MS-B86bl run on MnMo2Pt4V (Cmmm, no. 65), in the unit cell of Ta2MnVPt4 (remark: doubtful) finished: electronic DOS in a window of about ±0.2 eV centered on the Fermi energy = 0.691 states/eV per atom, degree of spin polarisation around E_F = -7.15 %, maximum spin magnetic moment on a single atom = 3.544 μ_B
optB86b-vdW run on Ag2FLiO4S (P-42m, no. 111) (remark: doubtful: the cell and its end members may not have kept one structure) finished: mixing enthalpy with respect to P-43m Ag3SO4F and P-43m Li3SO4F = 20.82 meV atom⁻¹
r²SCAN+rVV10 run on MoTe4Zr (Pmmn, no. 59) (remark: without LO-TO splitting) finished: highest phonon wavenumber at q = 0 (without LO–TO splitting) = 243 cm-1
HSE06 run on Ag3Cu (P63/mmc, no. 194), in the unit cell of Pt3Cu finished: electronic DOS in a window of about ±0.2 eV centered on the Fermi energy = 0.270 states/eV per atom